First-principles data

crystal & symmetry & functional & energy relative to the composition-weighted average of LiInTa$_{2}$N$_{4}$ and LiInNb$_{2}$N$_{4}$ in their I$\bar{4}$m2 forms [meV/atom] \\
\hline
Li2In2Ta3NbN8 & C222 & GGA-PBEsol & -8.084 \\